DFT results

Cs2SnTe2Se [C2/m]
functional: DD-r²SCANH with spin-orbit coupling
theoretical band gap: 2.86 eV

Y4C7 [P2_1/c]
functional: HSE06
theoretical band gap: 1.18 eV

CaRh2O4 [Pnma]
functional: r²SCAN0
theoretical band gap: 3.93 eV

LaMoN3 [C2/c]
functional: HSE06
theoretical band gap: 3.20 eV

TaPt3 [Pmmn]
functional: r2SCAN
theoretical band gap: 0.00 eV

cesium hexachlororhenate(IV) [Fm-3m]
functional: HSE06
theoretical band gap: 2.96 eV

ZnAl2Te4 [I-4]
functional: G0W0 with spin-orbit coupling
theoretical band gap: 2.68 eV

Pb2TeO5 [C2/c]
functional: DD-RSH-CAM with spin-orbit coupling
theoretical band gap: 3.87 eV